Simulation summary

Q: What does SevenNet-l3i5 (machine-learned potential) give for Pb2AlTaO6 in Fm-3m (under biaxial strain of -3% in the (001) plane)?
A: The volume per atom is 12 Å^3/atom.

Q: What does PET-OMat-S (machine-learned potential) give for KAu2SbSe4 in I-42m (remark: without LO-TO splitting)?
A: The highest Γ-point phonon frequency is 183 1/cm.

Task: estimate the PBEsol result for ZnGe4O9 in C2.
Answer: formation enthalpy -1.6 eV/atom

Task: estimate the LDA result for HfPt2S3Se3 in Cm (remark: doubtful: it includes the strain energy of another functional's geometry).
Answer: formation enthalpy -0.8 eV/atom

Q: What does PBEsol give for Pt2Zn4AlSi in P-6m2?
A: The volume per atom is 15 Å^3/atom.

Task: estimate the HSE06+D3(BJ) result for P2Te5 in C2/m.
Answer: formation enthalpy 0.1 eV/atom

Q: What does r²SCAN give for SrBi2O4 in C2/m (fixed CaBi2O4 cell)?
A: The theoretical band gap is 2.1 eV.

Q: What does r²SCAN give for MgZnGe2As4 in I-4?
A: The mh* (harmonic average over directions) is 0.137 m_e.

Q: What does HSE06+D3(BJ) give for ZnAsI in Cmcm?
A: The average electron effective mass is 0.21 m_e.

Task: estimate the PET-OMAD-S (machine-learned potential) result for PdBaAs in P-6m2.
Answer: formation enthalpy -0.9 eV/atom

Q: What does optB88-vdW give for Ga3In2Bi5 in I-4m2 (+1.6% biaxial strain in the (100) plane)?
A: The near-Fermi-level density of states (DOS, window half-width ≈ 0.2 eV) is 0.153 states/eV per atom.

Task: estimate the r2SCAN0 result for SnZnSe2 in R3m.
Answer: theoretical band gap 1.6 eV

Q: What does PBEsol give for MgCdZn2S4 in Amm2 (remark: without LO-TO splitting)?
A: The highest Γ-point phonon frequency is 363 1/cm.

Task: estimate the HSE06 result for Ba2SrIn in P4/mmm.
Answer: bulk modulus B 14 GPa

Q: What does PBEsol give for HfNbN in Pmn21?
A: The bulk modulus B is 228 GPa.

Task: estimate the r²SCAN result for Sn2HgO2Cl2 in C2/m (remark: doubtful: it includes the strain energy of another functional's geometry).
Answer: formation enthalpy -1.0 eV/atom

Task: estimate the r²SCAN result for ScPdAg in I4mm (fixed ScAuAg cell).
Answer: bulk resistivity at room temperature 16 μΩ·cm

Q: What does GFN1-xTB (tight binding) give for TiSe in P-6m2 (fixed TiS cell)?
A: The near-Fermi-level density of states (DOS, window half-width ≈ 0.2 eV) is 2.080 states/eV per atom and the Fermi-surface average of vF is 0.638 10⁵ m/s.

Task: estimate the PBEsol result for Cs2Mg2PBi in P4mm (remark: doubtful).
Answer: one-third of the trace of the high-frequency dielectric tensor 8.531, κl,avg (300 K) 1.574 W/(m K), lattice thermal conductivity perpendicular to the c axis at 300 K 2.093 W/(m K), κL along the c axis at 300 K 0.535 W/(m K), average lattice thermal conductivity of the isotopically pure crystal at 300 K 1.582 W/(m K) and directionally averaged long-wavelength refractive index 2.921

Q: What does r²SCAN give for Ca3AlN3 in P4/mmm?
A: The lowest Γ-point phonon frequency excluding acoustic modes (imaginary reported as negative) is 120.7 1/cm.

Task: estimate the r²SCAN result for AlLa in Pm-3m (remark: without LO-TO splitting).
Answer: highest Γ-point phonon frequency 191 1/cm

Q: What does HSE06 give for LaCuGa in C2/m (remark: doubtful: it includes the strain energy of another functional's geometry)?
A: The formation enthalpy is -0.5 eV/atom.

Task: estimate the MS-PBEl result for FeAlGe in P4/nmm.
Answer: volume per atom 14 Å^3/atom

Q: What does SG4 give for Sc6PtAuIn4 in I4/mmm?
A: The volume per atom is 21 Å^3/atom.